DFT results

With DFT-PBEsol, we obtain for tetragonal TiVSi (No. 129) a resistivity ρ at 300 K of 29 uOhm cm.

Calculations on MgCdSeS (Pmm2) (-1.5% biaxial strain in the (001) plane) with HSE03 yield a V/N of 20 A^3/atom.

Calculations on tetragonal InZnZr2Sc8 (No. 139) with DFT-PBEsol (remark: without LO-TO splitting) yield a highest-frequency Γ mode without LO–TO splitting of 232 cm^-1.

With HISS, we obtain for AgAl4 (R-3m) a density of electronic states g(E) within roughly 0.2 eV on either side of the Fermi level of 0.275 states/eV per atom.